Calculated properties

- HgBeSe$_{2}$ in I$\bar{4}$2d, No. 122: r2SCAN+rVV10 volume per atom 22.0 A^3/atom
- Hf$_{2}$Sn$_{2}$C in P6$_{3}$/mmc, No. 194: DFT-r2SCAN volume per atom 19.2 A^3/atom
- LiP$_{3}$ in P2$_{1}$/m, No. 11: r2SCAN+rVV10 volume per atom 20.1 A^3/atom
- TiAl$_{2}$Ge in Pmma, No. 51: DFT-r2SCAN volume per atom 15.9 A^3/atom